Computed values

PBE0-D3(BJ) run on gas-phase reaction Ba(NEtMe)2 → Ba(NEtMe) + NEtMe finished: reactant Ba-N distance to the leaving group = 2.411 Å, total Wiberg-Mayer bond order to the dissociating ligand = 0.36, relaxed bond stiffness (inverse compliance) of the bond being cleaved = 130 N/m, net charge on the dissociating ligand in the undissociated reactant from Bader analysis = -0.75 e, non-ZPE-corrected dissociation energy to fragments in their unrelaxed geometries = 260 kJ mol⁻¹